orthorhombic Sn2Pb3Si3 (space group Amm2) by DFT-LDA -> formation energy 0.27 eV/atom